[r2SCAN] tetragonal YMg2ZrAu4 (P4/mmm): σ_abs/V for a small spherical nanoparticle in water at λ = 400–700 nm = 24 μm²/μm³, σ_abs/V for a small spherical nanoparticle in water at λ = 700–1350 nm = 6.1 μm²/μm³
[r²SCAN+rVV10] AgGe4Te5 (I4/mmm): N(EF) with SOC = 0.29 per eV per atom
[r2SCAN] trigonal MgAg3Ga7 (P3m1): ρλ along the worst axis = 15.6 ×10⁻¹⁶ Ω m²
[r²SCAN+U] monoclinic SrTi4O8 (C2/m): net magnetization = 0.0 μ_B/atom
[HSE06] orthorhombic Ag2HgGeTe2Se2 (Fmm2): calculated minimum vertical gap between the valence and conduction bands = 0.26 eV, calculated band gap in the presence of spin-orbit coupling = 0.16 eV, calculated smallest direct gap including spin–orbit coupling (SOC) = 0.16 eV
[r2SCAN] rhombohedral Ba2LaMg9 (R-3m): distance between nearest magnesium atoms = 3.04 Å, closest La–Mg contact distance = 3.66 Å, closest Ba–Mg contact distance = 3.74 Å
[r2SCAN] rhombohedral CaRh4O8 (R-3m): real permittivity ε′ at 633 nm = 5.3, ε2 at 633 nm = 0.64
[r²SCAN+SOC] tetragonal Ag2BeSiSe4 (I-4): spin-orbit-induced spin splitting in the valence band = 42 meV, valence-band spin-splitting strength αv = 0.47 eV Å, conduction-band spin splitting = 0.00 meV
[r²SCAN+U] trigonal CsInNpCl6 (P312): Np atomic magnetic moment μ(Np) = 2.89 Bohr magnetons
[r2SCAN] Er2CuGe4O12 (P-1): n-type DOS effective mass = 7.4 m₀, Nc at room temperature = 5.1e+20 cm^-3, E(next same-spin CB) − E(lowest CB) = 1.43 eV, energy separation to the opposite-spin conduction band minimum = 1.41 eV, hole effective mass = 3.6 m₀, hole density-of-states effective mass = 3.9 m₀
[r2SCAN] monoclinic Y3Ir2Si4 (C2/m): elastic stiffness C11 = 179 GPa, elastic stiffness C12 = 95.1 GPa, elastic stiffness C13 = 66.6 GPa, elastic stiffness C22 = 237 GPa, elastic stiffness C23 = 58.9 GPa, elastic stiffness C33 = 263 GPa
[r2SCAN] tetragonal CrFeRh6 (P4/mmm): interband ε2 at 0.5 eV = 181, interband ε2 at 0.75 eV = 91, interband ε2 at 1 eV = 71, interband ε2 at 1.25 eV = 58, interband ε2 at 1.5 eV = 52, interband ε2 at 2 eV = 35